{"compound": "AgSiAs", "space_group": "R3m", "method": "WC", "computed band gap E_g [eV]": 0.60}
{"compound": "HfZrTiMnAl3", "space_group": "P3m1", "method": "mBEEF", "remark": "doubtful", "density of states N(E) averaged over approximately E_F ± 0.4 eV [states/eV per atom]": 0.535, "near-E_F spin polarization [%]": 20.88, "largest atomic spin magnetic moment [Bohr magnetons]": 3.465, "mixing enthalpy with respect to P6mm Hf2TiMnAl3 and P6mm Zr2TiMnAl3 [meV/atom]": 2.713}
{"compound": "trigonal Sr2CoZnO2Se2", "space_group": "P3m1", "method": "r²SCAN+rVV10", "remark": "not the ground state", "electron band mass [mₑ]": 2.02}
{"compound": "trigonal Cd3Se2Te", "space_group": "P3m1", "system": "(0001)-plane biaxial strain: -1.5%", "method": "rSCAN", "V/N [Å³ per atom]": 30.4}
{"compound": "tetragonal ordered AlP0.25As0.5Sb0.25", "space_group": "I-42m", "method": "SCAN", "electron band mass [mₑ]": 0.26}
{"compound": "tetragonal EuAgSF", "space_group": "P4/nmm", "method": "HSE06", "formation energy from the elements [eV/atom]": -2.14}
{"compound": "Sc2GaAl3", "space_group": "R-3m", "method": "PET-MAD-S 1.6 (machine-learned potential)", "formation energy from the elements [eV/atom]": -0.56}
{"compound": "tetragonal YCo2BSi", "space_group": "I4mm", "method": "r²SCAN", "mass density [g/cm³]": 6.340, "mean NN distance [Å]": 2.262, "unit-cell parameter a [Å]": 3.705, "unit-cell edge length c [Å]": 9.377, "average distance from the Y site to its 16 nearest neighbors [Å]": 2.948}